Computed values

formula	space group	theory	calculated Eg [eV]
KSO2Cl	P2_1, monoclinic	HSE06 hybrid DFT	4.43
CdGeCl4	P3m1, trigonal	r2SCAN+D4	2.92
Cs3AlGe2O7	C2/c, monoclinic	HSE06 hybrid DFT	5.39
Cs2AgSbTe4	I-42m, tetragonal	HSE06 hybrid DFT	0.92